RPBE//rev-vdW-DF2 run on AlH3(N(CH3)3) adsorbed on Al/Sc-terminated Al3Sc(111) precovered with 2.5 Me-amd per nm², 2.03 nm² cell, Me-amd: N,N'-dimethylacetamidinate (remark: the same calculation in rev-vdW-DF2 missed its lab check on clean surfaces; the layer rearranges into a higher form than its reference, and a lower one may exist; it may split as it lands) finished: chemisorption or physisorption energy (negative if bound) = 0.13 eV
DFT (r2SCAN) run on 4H-silicon carbide (space group No. 186), S-Si pair (S_C–Si_C), 4H polytype, charge 0, C1 symmetry, local vibrational mode: the 2nd highest of 3, in a phonon gap finished: fraction of the mode's kinetic energy localized on the defect's Si atom = 0.44, mode KE fraction on Si at 2.15 Å from the defect Si (maximum over 2 such atoms) = 0.22, fraction of the mode's kinetic energy on a Si atom 2.15 Å from the defect Si (smaller fraction of 2 such atoms) = 0.17, tilt of the defect Si atom's oscillation direction away from the c-axis = 82 degrees
LAK on r2SCAN geometries run on amorphous multicomponent oxide with In, Ga and Zn cations in a mole ratio of 3:1:1, H atom (neighbours Zn at 1.61 Å (which has 3 O), In at 2.03 Å (3 O); nearest O at 2.44 and 2.50 Å) at an O vacancy with one H 2.7 Å away (charge -1; as H on metal; the missing O was bonded to 2 In and 1 Ga; the metals nearest to the vacant site are In at 1.5 Å, Ga at 1.7 Å, In at 2.9 Å, Zn at 3.2 Å and In at 3.3 Å) (remark: such values missed their lab check, which had only other elements; a learned potential made the glass; metals trap two of the electrons, and in HSE06 such forms are almost never as stable as charge +1; includes a lasting rearrangement of the glass) finished: quadrupolar coupling C_Q(²H) = 0.056 MHz, ηQ = 0.36
a mean-field microkinetic model on optB88-vdW//rev-vdW-DF2 (worse than guessing on published processes) run on tungsten thermal ALD on the W(110) surface by alternating W(C₆H₆)₂ and NH₃ pulses, doses: 10 Pa for 2 s then 100 Pa for 10 s, with 5 s purges (remark: this model missed its lab check; the model has no sink for the precursor's carbon, so any that stays limits growth; saturation is unsure, as dense layers rebuild the surface; no growth of W, with solid WC favoured; that may be false, as this functional puts deposition too far uphill; the lack of growth may be false, as a ligand can't leave in the model) finished: net GPC (W, 100 °C) = 0.00 atoms/nm²
DFT (r2SCAN) run on Ge at the Cu(111)‖3C-SiC(111) coincidence interface, SiC being Si-terminated, solute at the most open of the Cu sites, 0.72 nm² of interface per solute, matching 13:9 surface unit cells, rotated 13.9°, SiC at -1.4% and -1.4% strain (remark: not checked against measurements; an idealized interface, with no sites tried inside the SiC) finished: solute binding energy relative to a substitutional site in bulk Cu, negative if bound = 0.15 eV
r2SCAN+rVV10 run on (111) CaF₂ surface, reaction Ca(CO)* + 2 F* → Ca vacancy + CaF2(CO)(g) at a top Ca atom (originally bonded to 7 F), 1.52 nm² supercell (remark: not checked against measurements) finished: etch product desorption energy = 6.41 eV
r2SCAN+rVV10 with HSE06 band edges run on alpha-molybdenum ditelluride, substitutional Be on the Mo site, using elemental reference phases for the atomic chemical potentials (remark: not converged with the cell's size; not checked against measurements) finished: formation energy ΔEf with the Fermi level at the center of the bandgap = 3.03 eV, energetically most favorable charge state, Fermi level halfway between VBM and CBM = 0.00 e
r2SCAN+rVV10//rev-vdW-DF2 run on loss of one F atom from adsorbed Al(C₂H₅)₃F to the Al/Ru-terminated RuAl(110) surface, leaving Al(C₂H₅)₃* and F* (remark: the same calculation in rev-vdW-DF2 missed its lab check; a bond is so stretched that an adsorbate may be little more than its pieces; the slab's lower magnetic state isn't used; the top lies below the separated reactants or products) finished: transition-state energy relative to the adsorbed reactant = 0.31 eV
DD-r2SCAN run on diamond cubic Si (space group Fd-3m), Au on Si's site next to interstitial Si, net spin 1 μB at charge 0 and 0 μB at charge -1, in a metastable form at charge 0 (remark: it has rearranged away from the named sites; one charge is never the lowest (negative U); such values missed their lab check) finished: relaxation energy in charge state 0, from the equilibrium geometry of charge state -1 = 0.32 eV, relaxation energy in charge state -1, from the equilibrium geometry of charge state 0 = 0.41 eV
HSE06 on r2SCAN geometries run on amorphous Ga-Zn-O with Ga:Zn = 1:2, Zn atom (bonded to 3 O and 1 H; to 4 O without the defect; 1.99 Å from the defect) at an O vacancy holding two H (charge 0; as two H on metals; the missing O was bonded to 1 Ga and 3 Zn; nearest metals Ga at 1.7 Å, Zn at 2.2 Å, Zn at 2.4 Å, Zn at 2.5 Å and Zn at 3.3 Å) (remark: such values missed their lab check; a learned potential made the glass; includes a lasting rearrangement of the glass) finished: ⁶⁷Zn NQCC (C_Q) = 43.6 MHz
r2SCAN+rVV10 on rescaled rev-vdW-DF2 geometries run on N-terminated ε-TaN(10-11) surface with one N atom 0.8 Å below it replaced by Ta, tantalum relaxes away from the ideal site (remark: the same calculation in rev-vdW-DF2 missed its lab check on pure metals; reference state: metastable, as a structure with a displaced host atom lies over 1 eV lower) finished: energy change on moving the impurity to this site from an equivalent site 4.8 Å below the surface = -7.47 eV
r2SCAN+rVV10 run on SiO₂(101) (α-cristobalite, 4.9 Cl/nm²), etch step (*O)3SiCl + HF(g) + NH3(g) → (*O)2SiClF + *OH + NH3(g) (HF breaking the Si-O back bond, with NH3 as the proton's relay), cell area 1.63 nm² finished: change in perpendicular dipole moment per cell from the starting surface to the end of the step (positive towards the vacuum, any evolved gas removed) = 0.04 e Å
r2SCAN ΔSCF on r2SCAN+rVV10 geometries run on hydroxylated anatase TiO₂(001) surface (4.7 terminal OH/nm²), C atom (bonded to H, C and N; one of 2 alike) of intact adsorbed 1,3-dimethylimidazol-2-ylidene, 0.78 nm⁻² coverage (remark: the real surface's full reconstruction is left out; at best metastable, as a reacted form is lower) finished: EB(C 1s) (adsorbate-free surface E_vac = 0, calibrated to one experimental line) = 291.40 eV
PBEsol on HSE06 geometries run on A-type lanthana, Zr-O pair (Zr_La–Oᵢ), charge 0, spin 1/2, about Cs symmetry, nucleus: Zr with 5 O at 2.01 to 2.13 Å, part of the defect, 3.33 Å from the atom with the most spin (remark: this charge is never the stable one; the isotropic part lacks core polarization) finished: b(⁹¹Zr) (axial hf coupling, A∥ = a + 2b) = -2.54 MHz
DFT (PBEsol) run on Mo diffusion along the Σ11 (113)[1-10] symmetric tilt grain boundary in fcc Ir (remark: the same calculation in r2SCAN missed its lab check) finished: energy of substitutional Mo above the most favourable Mo configuration there = 0.00 eV, energy of the Mo–vacancy complex on Ir sites above the most stable Mo configuration there = 1.67 eV
rev-vdW-DF2 run on F diffusion away from the bulk at the Al-terminated NiAl(100) surface, weakest-bound of 7 F adatoms per supercell (10.6 atoms/nm²), from its preferred site 2.15 to 4.3 Å below the surface to its preferred subsurface site in the top 2.15 Å, others still adsorbed (remark: not checked against measurements; run without spin, though it may be magnetic; not the effective barrier, as the route passes a lower minimum that would trap the atom) finished: energy of the saddle point relative to the starting site, without zero-point energy = 0.30 eV
PBEsol on HSE06 geometries run on zinc-blende SiGe (space group F-43m), Nb on Si's site, an ordered alloy, charge -1, spin 1, about Td symmetry, nucleus: Ge with 3 Si at 2.38 Å and 1 Nb at 2.53 Å, 2.53 Å from the atom with the most spin, mean of 4 alike finished: spin density integrated over the atom's Voronoi cell = 0.042 electrons
RPBE//rev-vdW-DF2 run on NiCp(NO) adsorbed on Ni/Si-terminated NiSi(111) precovered with 7.8 Ni per nm², supercell area of 1.16 nm² (remark: the same calculation in rev-vdW-DF2 missed its lab check on clean surfaces; it binds differently on the clean surface) finished: coverage-induced change in adsorption energy from the clean surface (positive if weaker) = -0.18 eV
HISS run on O_i near the a-HfO₂/1L-MoS₂ interface, 0.1 Å into the monolayer MoS2 from interface 2, bonded to 3 Hf at charge +2, bonded to 3 Hf at charge -2 (remark: one site in one model; one charge is only metastable; includes a wider rearrangement of the stack; the defect moves or rebonds away from this site; its depth differs with its charge; the same calculation in HSE06 missed its lab check) finished: E(0/-1) − Ev, 1L-MoS₂ = 2.92 eV
PBE0-D3(BJ) on r2SCAN+rVV10 geometries run on amorphous Y2O3, one H2 molecule, at one cell's lowest site, centred 2.44 Å from the nearest atom of the undisturbed glass, closest contact H to O 2.10 Å (remark: not checked against measurements; a learned potential made the glass; for the intact gas, which may also react with the glass) finished: solution energy E_sol (gas-phase reference, negative = bound) = -0.12 eV
hybrid DFT (HSE06) run on ordinary Si-Si bond with 2 additional fluorine atoms close to the interface between SiO₂ and Si₀.₅Ge₀.₅(001) coherently strained to Si, 1.6 Å deep in Si₀.₅Ge₀.₅, measured from interface 1 (remark: one site in one model; its depth differs with its charge; not checked against measurements) finished: passivation reaction energy relative to F₂ molecules, with the Fermi level at Si₀.₅Ge₀.₅ midgap (negative if exothermic) = -7.70 eV, passivation reaction energy (negative if exothermic) from 2 HF, releasing H2 (Fermi level at mid-gap of Si0.5Ge0.5) = -1.89 eV
DFT (r2SCAN) run on monoclinic HfO2 (space group P21/c), Ba on Hf's site next to Ta on Hf's site, net spin 1 μB at charge 0 and 0 μB at charge -1, in a metastable form at charge -1 (remark: one charge is never the lowest (negative U); such barriers missed their lab check, and real ones can be far lower) finished: classical electron capture barrier at charge 0 from the configuration coordinate diagram = 0.90 eV
TASK on r2SCAN geometries run on 4H polytype of SiC (P6₃mc) in which lead occupies 1.56% of the carbon sites (7.6×10²⁰ dopants per cm³), ordered neutral h-site dopants, 4 Si neighbors, undoped-host lattice (r2SCAN), site sym. 3m, w/o SOC (remark: not checked against measurements; another form is close in energy, and other methods may prefer it) finished: impurity potential seen by electrons 0.00 eV from EC at a crystal momentum transfer of 1.18 Å⁻¹ (rms matrix element × V_cell) = 130 eV Å³
TASK run on Mg on Hf's site near the interface of monoclinic HfO2(001) on amorphous SiO2, 1.2 Å into monoclinic HfO₂ from interface 2, site bonded to 7 O (remark: one site in one model; shallow levels aren't counted; a charge that is stable in HSE06 wasn't tried in r2SCAN) finished: stable charge q for EF at the VBM of monoclinic HfO₂ = 2 e, stable charge state at EF = E_CBM of monoclinic HfO₂ = -2 e
HSE06 ΔSCF run on a-HfO₂-coated a-InGaZn₄O₇, added F atom (bonded to 1 Hf at 2.11 Å and 1 Zn at 2.17 Å with an angle of 129°; 0.5 Å into the amorphous InGaZn4O7 from the interface) at an O vacancy with added 2 F (charge 0; 1.3 Å into the amorphous InGaZn4O7 from the interface) in a stack (remark: atoms' shifts narrowly missed their lab check; one small model of the interface) finished: F 1s core level to amorphous InGaZn₄O₇ VBM energy separation (calibrated to one measured peak) = 682.50 eV
rev-vdW-DF2 run on *(CH₃)₃CNH₂ → *CH₃C(CH₂)(CH₃)NH₂ + *H on Ru(0001) predosed with oxygen to 9.8 atoms nm⁻², supercell area of 1.02 nm² (remark: this method missed its lab check on clean surfaces' barriers) finished: transition-state energy relative to the adsorbed reactant = 0.82 eV, transition-state destabilisation relative to the clean surface, both energies referenced to the gas (positive = less stable) = 0.00 eV
transition-state theory with Eckart tunneling on PBE0-D3(BJ)//ωB97X-D3(BJ) run on gas-phase protolysis Ir(MeCp)(cod) + N2H4 → Ir(NH2NH)(cod) + MeCpH, MeCpH: 1-methylcyclopentadiene, cod: 1,5-cyclooctadiene (remark: the same calculation in ωB97M-V missed its lab check on rates) finished: log10 of the high-pressure-limit rate constant (cm³ molecule⁻¹ s⁻¹) at 100 °C = -31.5, log10 of the high-pressure-limit rate constant (cm³ molecule⁻¹ s⁻¹) at 200 °C = -27.9, log10 of the high-pressure-limit rate constant (cm³ molecule⁻¹ s⁻¹) at 300 °C = -25.6, log10 of the high-pressure-limit rate constant (cm³ molecule⁻¹ s⁻¹) at 400 °C = -24.0
ωB97M-V/SMD//B3LYP-D4 run on oxidation of the Si–H bond in the silicon cluster model SiH(SiH₃)₂–H by HO₂⁻ in aqueous solution, 1 M etchant, +6 explicit H2O, multi-step oxidation (remark: this method missed its lab check) finished: in vacuo electronic energy contribution to the free energy of activation at 25 °C = -29.3 kJ mol⁻¹, continuum solvation term of the activation Gibbs energy ΔG‡ at 25 °C = 67.3 kJ mol⁻¹, ZPE correction to the activation free energy at 25 °C = 2.3 kJ mol⁻¹, thermal enthalpy correction to ΔG‡ (excluding ZPE) at 25 °C = 3.5 kJ mol⁻¹, −TΔ‡S (25 °C) = 43.8 kJ mol⁻¹
DFT (r2SCAN) run on vacancy-compensated Ba-doped HfO₂ (monoclinic, P21/c) with 6.25% Ba on cation sites and 3.12% vacancies on O sites, coherent with the (001) plane of the polar phase at -2% biaxial strain, in its own most stable orientation, one SQS supercell (Hf₃₀Ba₂O₆₂) (remark: not checked against measurements; the monoclinic phase is strongly distorted) finished: energy relative to the polar orthorhombic Pca2_1 film = 0.4 meV per formula unit
DFT (r2SCAN) run on amorphous In-Ga-O with In:Ga = 1:5, O atom (bonded to 3 Ga; 3.56 Å from the defect) at an O vacancy holding two H (charge +2; as one H on metal and a hydroxyl; the missing O was bonded to 3 Ga; nearest metals Ga at 1.9 Å, Ga at 1.9 Å, Ga at 3.1 Å, Ga at 3.8 Å and Ga at 3.9 Å) (remark: such values missed their lab check; a learned potential made the glass) finished: ¹⁷O QCC (C_Q) = 6.25 MHz, ηQ = 0.29
DFT (LDA) run on polar Pca2₁ phase of HfO₂ with 12.5 cat.% La and compensating vacancies on 3.12% of O sites, the La filling adjacent cation planes perpendicular to b in turn, Hf₂₈La₄O₆₂ cell relaxed to zero stress, P reversal in 32 f.u., lowest-energy path obtained with no constraints imposed (remark: not checked against measurements) finished: ΔEsw (switching barrier) = 52.2 meV per formula unit
DFT (r2SCAN) run on wurtzite gallium(III) nitride, Al-Be pair (Al_Ga–Be_Ga), charge -1, atom: N with 1 Be at 1.85 Å, 1 Al at 1.88 Å and 2 Ga at 1.93 Å, 1.9 Å from the defect finished: ground-state q_Bader(N) = -1.94 e, N Bader charge variation ΔQ with respect to the perfect lattice = -0.33 e